Calculated properties

crystal, symmetry, system, functional, density of states within about 0.4 eV of the Fermi energy [states/eV per atom]
β-Pt3Nb, -, under 15 GPa pressure, r2SCAN, 0.454
In5Au3Ag3Cu, P3m1, -, WC, 0.372
W2Mo3HfN6, P3m1, -, HSE06, 0.304
Ga2PtNiZr8, P422, -, v2-sregTM, 1.221